Computed values

## LaMn<sub>3</sub>Ga<sub>4</sub>O<sub>12</sub> (#204)
r²SCAN+U results
5d-projected electron count per La site in the occupied bands: 1.1
occupied La 5d band center relative to the valence band maximum: -2.65 eV
4f-projected electron count per La site in the occupied bands: 0.2
occupied La 4f band center relative to the valence band maximum: -1.60 eV
3d-projected electron count per Mn site in the occupied bands: 4.9
occupied Mn 3d band center relative to the valence band maximum: -2.93 eV

## La<sub>3</sub>AgSiSe<sub>7</sub> (#173)
r²SCAN results
⟨V<sub>Bader</sub>⟩(Ag): 19.5 Å³
⟨V<sub>Bader</sub>⟩(La): 22.0 Å³
⟨V<sub>Bader</sub>⟩(Si): 7.9 Å³
⟨V<sub>Bader</sub>⟩(Se): 31.5 Å³

## Mg<sub>2</sub>CuAg (#225)
r²SCAN results
λ<sub>dip</sub> (reflectance): 660 nm
dip reflectivity R<sub>dip</sub>: 66 %

## ScZrSe2 (Imm2)
r²SCAN results
Bader partial charge averaged over Sc sites: 1.50 e
Bader partial charge averaged over Zr sites: 1.30 e
Bader partial charge averaged over Se sites: -1.40 e